Simulation summary

Within DFT (r2SCAN), the Mössbauer hyperfine parameters of 197Au in SrAgAuSn2 [I-4m2] is found to have a Mössbauer quadrupole splitting of gold of -0.29 mm/s, a V_zz(Au) of -2.76 ×10²¹ V/m² and an electric field gradient asymmetry η at the gold nucleus of 0.00.
The 193Ir Mössbauer spectrum of BaIrAuSb2 [P4/nmm] was studied in r2SCAN+rVV10, where its Mössbauer quadrupole splitting of iridium equals -1.47 mm/s, its V_zz(Ir) equals -9.52 ×10²¹ V/m² and its electric field gradient asymmetry η at the iridium nucleus equals 0.00.
Within r2SCAN+rVV10, the Mössbauer hyperfine parameters of 197Au in RbAuI2 [R-3m] is found to have a Mössbauer quadrupole splitting of gold of -4.13 mm/s, a V_zz(Au) of -38.9 ×10²¹ V/m² and an electric field gradient asymmetry η at the gold nucleus of 0.00.
Within DFT (r2SCAN), the Mössbauer hyperfine parameters of 197Au in Ba2AuAl2 [C2/c] is found to have a Mössbauer quadrupole splitting of gold of 2.55 mm/s, a V_zz(Au) of 21.4 ×10²¹ V/m² and an electric field gradient asymmetry η at the gold nucleus of 0.88.
Within DFT (r2SCAN), the 193Ir Mössbauer spectrum of Na2In2IrO6 [C2/m] is found to have a Mössbauer quadrupole splitting of iridium of -5.18 mm/s, a V_zz(Ir) of -32.6 ×10²¹ V/m² and an electric field gradient asymmetry η at the iridium nucleus of 0.44.
Within DFT (r2SCAN), the Mössbauer hyperfine parameters of 197Au in CaAu2Ga2 [I4/mmm] is found to have a Mössbauer quadrupole splitting of gold of -1.20 mm/s, a V_zz(Au) of -11.3 ×10²¹ V/m² and an electric field gradient asymmetry η at the gold nucleus of 0.00.
The Mössbauer hyperfine parameters of 197Au in Fr3AuPo [P6_3/m] was studied in r2SCAN+rVV10, where its Mössbauer quadrupole splitting of gold equals -5.20 mm/s, its V_zz(Au) equals -49.1 ×10²¹ V/m² and its electric field gradient asymmetry η at the gold nucleus equals 0.00.
Within DFT (r2SCAN), the Mössbauer hyperfine parameters of 193Ir in Mg6IrIn2 [P-62m] is found to have a Mössbauer quadrupole splitting of iridium of 0.64 mm/s, a V_zz(Ir) of 4.16 ×10²¹ V/m² and an electric field gradient asymmetry η at the iridium nucleus of 0.00.
Within r2SCAN+rVV10, the Mössbauer hyperfine parameters of 197Au in RbCuAuCl6 [P1] is found to have a Mössbauer quadrupole splitting of gold of 0.35 mm/s, a V_zz(Au) of 3.20 ×10²¹ V/m² and an electric field gradient asymmetry η at the gold nucleus of 0.47.
The Mössbauer hyperfine parameters of 193Ir in CaRhIrGa2 [P4/nmm] was studied in DFT (r2SCAN), where its Mössbauer quadrupole splitting of iridium equals -0.75 mm/s, its V_zz(Ir) equals -4.86 ×10²¹ V/m² and its electric field gradient asymmetry η at the iridium nucleus equals 0.00.
Within DFT (r2SCAN), the Mössbauer hyperfine parameters of 193Ir in TiIrPtGa [I-4m2] is found to have a Mössbauer quadrupole splitting of iridium of -0.66 mm/s, a V_zz(Ir) of -4.30 ×10²¹ V/m² and an electric field gradient asymmetry η at the iridium nucleus of 0.00.
Within DFT (r2SCAN), the Mössbauer hyperfine parameters of 193Ir in Ti3Ir [Immm] is found to have a Mössbauer quadrupole splitting of iridium of 3.11 mm/s, a V_zz(Ir) of 20.0 ×10²¹ V/m² and an electric field gradient asymmetry η at the iridium nucleus of 0.22.
The Mössbauer hyperfine parameters of 197Au in K2AuH [Cmcm] was studied in r2SCAN+rVV10, where its Mössbauer quadrupole splitting of gold equals 2.06 mm/s, its V_zz(Au) equals 19.4 ×10²¹ V/m² and its electric field gradient asymmetry η at the gold nucleus equals 0.09.
The Mössbauer hyperfine parameters of 197Au in Mg2NiAuN [P4/mmm] was studied in DFT (r2SCAN), where its Mössbauer quadrupole splitting of gold equals -0.87 mm/s, its V_zz(Au) equals -8.24 ×10²¹ V/m² and its electric field gradient asymmetry η at the gold nucleus equals 0.03.
Within DFT (r2SCAN), the 193Ir Mössbauer spectrum of Rb3K2IrO6 [C2/m] is found to have a Mössbauer quadrupole splitting of iridium of -1.59 mm/s, a V_zz(Ir) of -10.3 ×10²¹ V/m² and an electric field gradient asymmetry η at the iridium nucleus of 0.13.
The Mössbauer hyperfine parameters of 197Au in TaRh2Au [Pmmn] was studied in DFT (r2SCAN), where its Mössbauer quadrupole splitting of gold equals 0.64 mm/s, its V_zz(Au) equals 5.50 ×10²¹ V/m² and its electric field gradient asymmetry η at the gold nucleus equals 0.81.